Computed values

At the PBEsol level, BaSeS3 (space group #11) shows a formation energy from the elements of -0.84 eV per atom.